DFT results

r2SCAN meta-GGA gives FeMnSi$_2$ [P2$_1$, monoclinic] (no spin) an energy of formation of -0.23 eV/atom.
r2SCAN+rVV10 predicts that Bi$_2$Cu$_2$Se$_5$ [P-3m1, trigonal] has an energy of formation of -0.30 eV/atom.
r2SCAN meta-GGA gives AuIn3As2Te2 [P-42m] a volume of 31.6 Å³/atom.
r2SCAN meta-GGA gives CoFePt$_2$ [P4/mmm, tetragonal] a shear modulus of 96 GPa and a Young's modulus of 252 GPa.
r2SCAN+U predicts that Mn$_2$O$_6$V [P2$_1$/c, monoclinic] has a volume of 9.5 Å³/atom.
r2SCAN meta-GGA predicts that the Al$_4$Be$_{15}$O$_{21}$ (2-1-11) surface [P31m, trigonal] (remark: may be polar) has a surface energy of 1.79 J/m2.
r2SCAN+rVV10 predicts that O$_6$SnTiY$_2$ [P2$_1$/m, monoclinic] has an energy of formation of -3.31 eV/atom.
r2SCAN meta-GGA predicts that GaMn$_4$Rh$_2$Si [P-4m2, tetragonal] has a shear modulus of 73 GPa and a Young's modulus of 188 GPa.
r2SCAN meta-GGA predicts that Ga$_4$O$_8$Zr [R-3m, rhombohedral] has a volume of 11.1 Å³/atom.
r2SCAN meta-GGA predicts that Ti3C [P6322] has an excess of the states just below the Fermi level over those just above of 37 % and a density of states on the side that has fewer of 0.69 per eV per atom.
HSE06 hybrid DFT gives BaO$_3$Re [C2/m, monoclinic] a volume of 17.1 Å³/atom.
r2SCAN+rVV10 predicts that GeSSi [P-1, triclinic] has a density of 3.30 g/cm³, an energy above competing phases of 34 meV/atom and a cohesive energy of 4.33 eV/atom.